Simulation summary

Within r2SCAN+rVV10, P4/n SrBr₂ (001) on top of F4̄3m InP (100) is found to have a work of separation of 0.376 J/m², a shortest distance across of 2.65 Å and an interface dipole of -0.406 eV.
Within r2SCAN+rVV10, Fm3̄m PbS (100) on top of P4/nmm CaHCl (001) is found to have a work of separation of 0.248 J/m², a shortest distance across of 3.35 Å and an interface dipole of 0.0990 eV.
Within r2SCAN+rVV10, P6₃/mmc Re (0001) on top of Pnma Sr₃SiO (100) is found to have a shortest distance across of 2.51 Å and an interface dipole of 3.09 eV.
Fd3̄m Bi₂Ir₂O₇ (110)/F4̄3m SiC (110) was studied in r2SCAN+rVV10 with HSE06 band edges (remark: this method failed a lab check: a barrier's change between two metals on one substrate), where its electron barrier equals 1.04 eV and its hole barrier equals 1.18 eV.
Within r2SCAN+rVV10, C2/m TaSb₂ (201̄) on top of Pm3̄m NiAl (111), lattice match 3 is found to have a work of separation of 2.10 J/m², a shortest distance across of 2.33 Å and a contact potential of 0.471 eV.
Within hybrid DFT (HSE06), tripotassium hydrogen diselenate (space group C2/c, #15) is found to have a computed band gap of 5.95 eV.
Within r2SCAN+rVV10, Fm3̄m Ar (111) on top of P6₃mc ZnO (0001)B, lattice match 3 is found to have a work of separation of 0.211 J/m², a shortest distance across of 2.83 Å and an interface dipole of 0.0216 eV.
Within r2SCAN+rVV10 with HSE06 band edges, Fm3̄m Au (100)/P2₁3 RuSi (100) (remark: this method failed a lab check: a barrier's change between two metals on one substrate) is found to have an electron barrier of 0.431 eV and a hole barrier of 0.265 eV.
Fm3̄m K₂SiF₆ (111) on top of P6₃/mmc MoSe₂ (0001) was studied in r2SCAN+rVV10, where its work of separation equals 0.221 J/m², its shortest distance across equals 3.31 Å and its interface dipole equals -0.349 eV.
P6₃/mmc Ru₂B₃ (101̄0)/P6₃mc AlN (101̄0) was studied in r2SCAN+rVV10 with HSE06 band edges (remark: this method failed a lab check: a barrier's change between two metals on one substrate), where its electron barrier equals 2.64 eV and its hole barrier equals 3.01 eV.
Fm3̄m NaF (100) on I4̄3d Th₃P₄ (100) was studied in r2SCAN+rVV10 with HSE06 band edges, where its valence offset (film less substrate) equals -5.63 eV and its conduction offset (film less substrate) equals 2.66 eV.
Within r2SCAN+rVV10 with HSE06 band edges, Imm2 Cu₂GeTe₃ (010)/Fm3̄m MgSe (100) (remark: this method failed a lab check: a barrier's change between two metals on one substrate) is found to have an electron barrier of 1.36 eV and a hole barrier of 1.17 eV.
InOBr/ZrSSe bilayer was studied in r2SCAN+rVV10 with HSE06 band edges, where its electron barrier from the lower sheet into the upper equals 0.665 eV.
MgCl₂/HfNCl bilayer was studied in r2SCAN+rVV10 with HSE06 band edges (remark: this method failed a lab check: barrier for holes), where its hole barrier from the lower sheet into the upper equals 1.73 eV.
Within r2SCAN+rVV10 with HSE06 band edges, P3̄m1 TiSe₂ (0001)/F4̄3m CdS (100), lattice match 2 (remark: this method failed a lab check: a barrier's change between two metals on one substrate) is found to have an electron barrier of 1.58 eV and a hole barrier of 0.534 eV.
a W₃Ti gate on amorphous ZrO₂ was studied in r2SCAN with HSE06 band edges (remark: a learned potential made the glass; doubtful), where its hole barrier equals 4.06 eV.
Within r2SCAN+rVV10, a K (110) coating on orthorhombic perovskite-type LaScO₃ (100) (remark: this method failed a lab check: a work of adhesion's change between two substrates) is found to have a work of separation of 0.480 J/m², a work of adhesion (at most twice the metal's surface energy) of 0.265 J/m² and a contact angle of 0 degrees.
Within r2SCAN with HSE06 band edges, Ga₂AsSb (001) with a Gd₃Si₅ overlayer (remark: this method failed a lab check: a barrier's change between two contacts on one III–V crystal; this method failed a lab check: a barrier's change between two nitrides or other such compounds on Si or Ge; 4f levels left out) is found to have an electron barrier of -0.209 eV and a hole barrier of 0.621 eV.
P6₃/mmc Re (101̄0)/P3̄m1 Er₂O₂Se (011̄1), lattice match 3 was studied in r2SCAN+rVV10 with HSE06 band edges (remark: this method failed a lab check: a barrier's change between two metals on one substrate; 4f levels left out), where its electron barrier equals 1.30 eV and its hole barrier equals 1.67 eV.
Within r2SCAN+rVV10, Pnma BaBr2(100) on Ia-3 In2O3(100) is found to have a work of separation of 0.856 J/m², a shortest distance across of 2.42 Å and an interface dipole of -0.207 eV.
P6/mmm TaB₂ (101̄1) on top of Fm3̄m BaSe (100) was studied in r2SCAN+rVV10 (remark: this method failed a lab check: work of separation), where its work of separation equals 0.719 J/m².
Within r2SCAN+rVV10 with HSE06 band edges, P4/nmm LaCuOSe(102) on F-43m InP(110) is found to have a valence offset (film less substrate) of 0.183 eV and a conduction offset (film less substrate) of 1.43 eV.
P4/mmm MnAl (201) on top of P6₃/mmc Ti₃AlC₂ (0001) was studied in r2SCAN+rVV10, where its shortest distance across equals 2.61 Å.
Within r2SCAN+rVV10 with HSE06 band edges, P3̄m1 La₂O₃ (0001) on I4̄2d CuGaSe₂ (101) is found to have a valence offset (film less substrate) of -1.60 eV and a conduction offset (film less substrate) of 2.31 eV.